First-principles data

compound, space group, case, theory, result
Hf2ZrTiS2Se6, "Cm, No. 8", +0.75% biaxial strain parallel to (100), rev-vdW-DF2, "average DOS within approximately ±0.4 eV of the Fermi level 0.183 states/eV per atom; energy relative to the unstrained structure 0.939 meV/atom; average in-plane normal stress (+ tensile, − compressive) 0.958 GPa"
WMoCrN3 (tungsten molybdenum chromium nitride), "R32, No. 155", -, SCAN, average DOS within approximately ±0.4 eV of the Fermi level 0.461 states/eV per atom; spin polarization near the Fermi level 50.29 %; maximum spin magnetic moment on a single atom 2.613 μB
Fe13Si3, Pm-3m, -, PBE, average DOS within approximately ±0.4 eV of the Fermi level 0.860 states/eV per atom; spin polarization near the Fermi level 15.07 %; maximum spin magnetic moment on a single atom 2.430 μB
CoPtNi6Si8, Pm, -, optB86b-vdW, average DOS within approximately ±0.4 eV of the Fermi level 0.279 states/eV per atom
intermetallic Cu4InAu3Sn4, "P4mm, No. 99", +1.6% biaxial strain parallel to (001), PBEsol, average DOS within approximately ±0.4 eV of the Fermi level 0.338 states/eV per atom
Na4Fe3ZnAs4 (sodium iron zinc arsenide), "Pmm2, No. 25", -0.5% [100] uniaxial strain, PBE, average DOS within approximately ±0.4 eV of the Fermi level 0.618 states/eV per atom; spin polarization near the Fermi level -29.94 %; maximum spin magnetic moment on a single atom 2.561 μB; energy relative to the unstrained structure 0.059 meV/atom; stress along the uniaxial loading direction (positive for tension) -0.257 GPa
NbSiC2, P63mc, -, PBE, average DOS within approximately ±0.4 eV of the Fermi level 0.373 states/eV per atom
Ba2FeNbO6, Amm2, spins alternating (100) planes, PBEsol, average DOS within approximately ±0.4 eV of the Fermi level 0.197 states/eV per atom; maximum spin magnetic moment on a single atom 3.568 μB
intermetallic In10GaSn, "C2, No. 5", -, LDA, average DOS within approximately ±0.4 eV of the Fermi level 0.471 states/eV per atom
Pb3Si4C3Ge4, "R3m, No. 160", same cell size and shape as Sn3Si4C3Ge4, r²SCAN, average DOS within approximately ±0.4 eV of the Fermi level 0.262 states/eV per atom
perovskite CaRuO3, -, +0.8% [100] uniaxial strain, PBEsol, average DOS within approximately ±0.4 eV of the Fermi level 0.670 states/eV per atom; spin polarization near the Fermi level -13.23 %; maximum spin magnetic moment on a single atom 0.626 μB; energy relative to the unstrained structure 0.353 meV/atom; stress along the uniaxial loading direction (positive for tension) 1.334 GPa
intermetallic ScHfCo2, "P4/mmm, No. 123", "P4/mmm site ordering, fraction of unlike pairs = 33%", PBE, average DOS within approximately ±0.4 eV of the Fermi level 0.543 states/eV per atom; spin polarization near the Fermi level 23.65 %; maximum spin magnetic moment on a single atom 0.837 μB; energy relative to the Fm-3m ordering -8.869 meV/atom
SnSi11 (tin silicide), "C222, No. 21", under 6 GPa pressure, PBEsol, average DOS within approximately ±0.4 eV of the Fermi level 0.354 states/eV per atom
CrMnV2O8 (chromium manganese vanadium oxide), "C2/m, No. 12", +1% biaxial strain parallel to (001), LDA, "average DOS within approximately ±0.4 eV of the Fermi level 0.346 states/eV per atom; spin polarization near the Fermi level 37.23 %; maximum spin magnetic moment on a single atom 3.360 μB; energy relative to the unstrained structure 1.472 meV/atom; average in-plane normal stress (+ tensile, − compressive) 2.443 GPa"
Ca2Cu6P5 (calcium copper phosphide), "I4/mmm, No. 139", "+2% equibiaxial strain in (001), other strain components zero", PBE, average DOS within approximately ±0.4 eV of the Fermi level 0.213 states/eV per atom; energy relative to the unstrained structure 6.331 meV/atom
WHf2SiO8, "Pm, No. 6", under 4.5 GPa pressure, vdW-DF-C09, average DOS within approximately ±0.4 eV of the Fermi level 0.228 states/eV per atom